Computed values

HSE06 gives CaV4O4(PO4)4 (P-1) a computed band gap of 1.52 eV.